According to r2SCAN, a C vacancy with added H near the interface of nitrided SiO2 on the polar faces of 4H-SiC (Si-face 4H-SiC(0001)/nitrided SiO2 interface 1, 3.8 Å on the 4H-SiC side) (remark: one site in one model; the passivant doesn't stay bonded at the defect; the defect moves or rebonds away from this site; not checked against measurements) has an energy gained by moving H from an interstitial site 4.9 Å into 4H-SiC to the bound site, E_F at the conduction-band edge of 4H-SiC of 0.89 eV.